BaAgScS3 (Pnma), substitutional K on the Ba site, at the chemical potential limit most favorable to the defect by r2SCAN with HSE06 band edges => formation energy at the VBM for charge state 0 0.71 eV, formation energy at the VBM for charge state -1 0.75 eV